Calculations on SrAu2AgGe (Imm2) with rVV10 yield a density of states within about 0.2 eV of the Fermi energy of 0.457 states/eV per atom.

With DFT (PBEsol), we obtain for Ca3InO (Pm-3m) (at 2 GPa) a mean atomic volume of 22 Å^3/atom.